Computed values

rhombohedral Bi2FeRuO6 (R3, #146) / PET-OMat-S (machine-learned potential) (remark: doubtful: the cell and its end members may not have kept one structure) / BiRuO3–BiFeO3 mixing energy (R3c endmembers as reference): -8.130 meV atom⁻¹